Within DFT (r2SCAN), the (10-13) surface of HgGaAsPo (P3m1) is found to have a surface energy σ of 0.2 J m-2.

LiGe (R-3m) was studied in DFT (r2SCAN), where its rigidity modulus equals 15 GPa and its Young's modulus of elasticity equals 40 GPa.

YFe2CAs (Cmcm) (double counting: fixed, bands: pbesol, kelvin: 600) was studied in PBEsol+DMFT at 600 K with a fixed double counting, where its percentage of magnetic-ion-derived states at the poorer edge of the DMFT gap E_g, reported as 0 if E_g is zero or set by a wide band equals 0.00 %.

Within r2SCAN+U, Y2CuO4 (Cmce) is found to have a net spin moment of 0.0 μ_B/atom.

BaSi2As2 (P42mc) was studied in DFT (r2SCAN), where its ΔH_f equals -0.7 eV atom⁻¹.

The (001) surface of MnFeCo (Cmcm) was studied in DFT (r2SCAN), where its E_vac − E_F equals 4.6 eV.

BaFe4O7 (Pmmn) was studied in r2SCAN+U, where its maximum on-site magnetic moment equals 3.75 Bohr magnetons, its magnetization equals 0.00 T and its FM stabilisation energy against the most favourable competing order equals -227 meV per magnetic atom.

Within DFT (r2SCAN), ordered Sc0.25Al0.75N (Pm-3m) is found to have a bulk modulus K of 250 GPa.

Within hybrid DFT (HSE06), Mn3VTe4 (P63/mmc) is found to have a mean AM spin splitting at the HSE06 level of 0.055 eV.

Within DFT (r2SCAN), SrCa3Mg2Ir2O12 (Pn-3) (remark: the magnetic order is undecided) is found to have a maximum on-site magnetic moment of 1.12 Bohr magnetons and a magnetization of 0.00 T.

Cu3Sn2O5 (P1) was studied in HSE06+D3, where its ΔH_f equals -1.0 eV atom⁻¹.

Within DFT (r2SCAN), Ba6AuScHf2Ti2O18 (Immm) is found to have a net spin moment of 0.0 μ_B/atom.

Within DFT (r2SCAN), Si2B11P (Cm) is found to have a bulk modulus K of 184 GPa.

Sn2Sb (R-3m) was studied in r2SCAN+rVV10, where its cell volume per atom equals 34 Å3/atom.

Within DFT (r2SCAN), Rh3Te8 (P21/c) is found to have a ρ of 8.04 g/cc, an E_hull (compound itself excluded from the hull) of 6 meV/atom, an E_coh of 3.52 eV atom⁻¹ and a Fermi-level density of states of 0.41 per eV per atom.

HfFe (Cmcm) was studied in r2SCAN with spin-orbit coupling in second variation, where its orbital magnetic moment of the most magnetic atom (r2SCAN) equals 0.054 Bohr magnetons.